- Si dangling bond with three Si back-bonds near the SiO2/Si0.75Ge0.25(001) interface, the Si0.75Ge0.25 strained to Si, 0.8 Å into the Si0.75Ge0.25 from interface 2, total charge 0, reaction: Si• + HF → Si-F + H: r2SCAN + harmonic transition-state theory (remark: one path at one site in one model; the released atom ends up bonded, not free; the products have a lower arrangement; only H's modes are counted; no tunnelling; not checked against measurements) reverse H/D kinetic isotope effect at 125 °C 2.0, reverse H/D kinetic isotope effect at 400 °C 1.6